Computed values

## Si(100)-(2×1), with one H on each dimer atom, carrying the product of Si-H* + RuCpEt(CO)2 → Si-RuEt(CO)2* + CpH, reaction RuEt(CO)2* + H2 → RuH(CO)2* + C2H6 (with further changes of bonds), 1.18 nm² cell
rev-vdW-DF2//r2SCAN+rVV10 results
remark: not checked against measurements; a lower path may exist
E_TS relative to the separated reactants: 0.00 eV

## the second intermediate in the aqueous cleavage of the Si-O bond of Si(OH)2F-OSiH3 (a cluster model of SiO2) by NH3, 3 further explicit waters, etchant at 1 mol/L, associative path; at this point: adduct
B3LYP-D4/C-PCM results
d(Si–O) for the bond to the leaving group: 1.717 Å
Si–N bond distance (new bond): 1.940 Å
∠(new ligand–central atom–leaving group): 89 °

## Pb adatom on a free-standing 1H-WS2 monolayer with a V_S2 column vacancy (top and bottom S of the same column missing), where it lands
r2SCAN+rVV10 results
q_Bader(Pb): 0.60 e
site-projected moment of Pb (Hirshfeld scheme): 0.00 μ_B
total spin moment M_tot: 0 μ_B
nearest-neighbor Pb–W distance: 3.04 Å

## Hf-O bond-breaking reaction in wet etching of Hf silicate by aqueous HF (cluster model HfF3-OSi(OH)3), 3 further explicit waters, etchant at 1 mol/L, a path on which the metal first binds the new group
ωB97M-V/SMD//B3LYP-D4 results
remark: this method missed its lab check; the metal has fewer neighbors than in many solids, so may react far more easily than its film; the metal may hold too few waters; ωB97M-V's barriers on metals are below measured ones; forms with a further bridge, which can be much lower, were left out
gas-phase electronic contribution to the activation free energy at 25 °C: 94.7 kJ/mol
continuum solvation contribution to the Gibbs energy of activation at 25 °C: -60.5 kJ/mol
ΔZPVE term in ΔG‡ (25 °C): 2.7 kJ/mol
thermal enthalpy term ΔH‡_therm of the Gibbs energy of activation at 25 °C: 0.0 kJ/mol
entropic contribution (−TΔS‡) to the Gibbs free energy of activation at 25 °C: -0.7 kJ/mol

## bare β-Si3N4 (0001) surface, surface Si atom (bonded to 3 N, and to O of the adsorbate; 0.2 Å below the adsorbate-free surface's top heavy atom) beside intact adsorbed O2, coverage 0.67 per nm²
r2SCAN on r2SCAN+rVV10 geometries results
remark: the surface is metastable, as it has a lower form; at best metastable, as a reacted form is lower
ground-state QTAIM charge of Si: 3.08 e
final-state partial charge on Si from Bader analysis, including the charge of the core hole: 3.04 e

## a-SiO2 functionalized with OH at 4.1 groups/nm², C atom (in C11H24HfN3; bonded to 3 H and N; one of 6 alike) of reacted HfCp(NMe2)3 (turned into C11H24HfN3 (with H from the slab, on O)), coverage 0.69 per nm²
r2SCAN+rVV10 results
remark: one small patch, and a learned potential made the glass; the surface is metastable, as it has a lower form; other products may be lower
interatomic distance between bonded C and H atoms: 1.10 Å
interatomic distance between bonded C and N atoms: 1.46 Å
height above the topmost non-hydrogen atom of the adsorbate-free surface: 0.2 Å

## the reaction CCH2CH2CCCH2CHC* → CH2CCCH2CHC* + CH2C* on Ir(211)
optB88-vdW//rev-vdW-DF2 results
remark: the same calculation in rev-vdW-DF2 missed its lab check
activation energy from the adsorbed reactant: 1.68 eV

## OH/H2O-terminated GaN(0001) (3:1, one ligand on every top Ga) after HCl adsorption at 3.8 nm⁻², 1.05 nm² cell
r2SCAN+rVV10 results
remark: a rebuilt layer, which a real surface needn't reach; the polar slab has an unscreened field; the starting surface has a lower form
Q_Bader (mean) of added Cl bound to 1 Ga: -0.60 e
⟨d(Cl–Ga)⟩ for added Cl bonded to 1 Ga: 2.159 Å

## ferroelectric o-phase (Pca21) Hf0.5Zr0.5O2 (001) layer between two grounded W (110) contacts, 8 cation planes thick, ordered alloy, bcc W strained to fit the film, abrupt single-domain model, polarization counted from cubic fluorite, with Al in place of all the outermost cations and 1/2 O removed for each outermost cation at its top interface, polarized toward the top interface
HSE06 band edges on the r2SCAN+rVV10 line-up results
remark: this method missed its lab check
φ_Bn at the interface where P points from the electrode into the film: 2.03 eV
electron barrier Φ_e at the interface with positive bound polarization charge: 1.89 eV
φ_Bp at the interface where P points from the electrode into the film: 3.74 eV
Schottky barrier for holes Φ_Bp (P toward the contact): 3.88 eV

## [VO(C2H5NO2)(OH)2(H2O)2]⁺(aq) ⇌ [VO2(C2H4NO2)(H2O)](aq) + 2 H2O + H⁺(aq), ligand, in any protonation state: glycinate
LC-ωPBE-D3(BJ)/SMD//B3LYP-D4 with no outer waters and a literature proton hydration energy results
remark: the same calculation in ωB97M-V/SMD missed its lab check; the method's mean absolute error on like measurements is 4.1 log units
ionisation constant pKa at 25 °C: -5.2

## gaseous NiCp2, name: bis(cyclopentadienyl)nickel
binary-encounter-Bethe (BEB) theory on Hartree-Fock orbitals with an ωB97M-V threshold results
remark: not checked against measurements; its ionization threshold is unsure; Hartree-Fock's electronic state may differ from DFT's
electron-impact total ionization cross section (TICS) at 50 eV: 22.6 Å²
electron-impact total ionization cross section (TICS) at 70 eV: 24.1 Å²
electron-impact total ionization cross section (TICS) at 100 eV: 23.6 Å²
electron-impact total ionization cross section (TICS) at 200 eV: 19.2 Å²
electron-impact total ionization cross section (TICS) at 500 eV: 11.6 Å²
electron-impact total ionization cross section (TICS) at 1000 eV: 7.13 Å²

## dissociative electron attachment to gas-phase POBr2 yielding POBr⁻ + Br
ωB97M-V//ωB97X-D3(BJ) results
remark: not checked against measurements
thermodynamic threshold (T = 0 K): -0.53 eV

## the reaction CH2CCCHCHCH* → CH2CCCHCHC* + H* on Al/Ir-terminated IrAl(110)
harmonic transition-state theory on optB88-vdW//rev-vdW-DF2 results
remark: the same calculation in rev-vdW-DF2 missed its lab check on barriers
200 °C forward rate constant, log10(k/s⁻¹): 5.2
300 °C forward rate constant, log10(k/s⁻¹): 6.6
400 °C forward rate constant, log10(k/s⁻¹): 7.7
lg(k_rev/s⁻¹) at 300 °C, site-normalised, unit coverages: 5.2

## amorphous In-Ga-Zn oxide (In:Ga:Zn = 1:1:2), O atom (bonded to 1 Ga and 3 Zn at 1.87 to 2.23 Å), defect-free, quenched sample 3
r²SCAN results
remark: such values missed their lab check; a learned potential made the glass
¹⁷O quadrupolar coupling constant C_Q: 3.08 MHz
quadrupolar asymmetry parameter η_Q: 0.47

## m-HfO2(001) between two Ti3AlC(001) contacts, Ti atom (bonded to 1 H at 2.03 Å, 2 C at 2.10 to 2.11 Å and 2 Al at 2.80 to 2.96 Å; bonded to the added H; 4.1 Å into the electrode from the electrode's outer plane) at interstitial H (4.1 Å into the electrode from the electrode's outer plane) in a stack
r2SCAN ΔSCF results
remark: atoms' shifts narrowly missed their lab check; one small model of the interface; the stack's own moments are left out
Ti 2p3/2 binding energy relative to the Fermi level, calibrated to one measured line: 454.21 eV
Ti 2p binding energy shift with respect to the average peak position within the electrode without the defect: 0.04 eV

## the reaction Si(CH3)3(N(C(CH3)(NCH3))(CH3))* → Me-amd* + Si(CH3)3* on Ru(0001), Me-amd: N,N'-dimethylacetamidinate
harmonic transition-state theory on rev-vdW-DF2 results
remark: this method missed its lab check on barriers
200 °C forward rate constant, log10(k/s⁻¹): 4.9
300 °C forward rate constant, log10(k/s⁻¹): 6.2
400 °C forward rate constant, log10(k/s⁻¹): 7.2
lg(k_rev/s⁻¹) at 300 °C, site-normalised, unit coverages: -3.4
log10 of the reactive sticking coefficient at 300 °C: 0.0